Computed values

Task: estimate the r2SCAN on HSE06 geometries result for C on B's site next to interstitial H in BN (F-43m) (charge -1, spin 1/2, about Cs symmetry) (remark: this charge is never the stable one).
Answer: summed spin population Σρ(B) 0.17 electrons, summed spin population Σρ(C) 0.45 electrons, summed spin population Σρ(H) 0.01 electrons and summed spin population Σρ(N) 0.37 electrons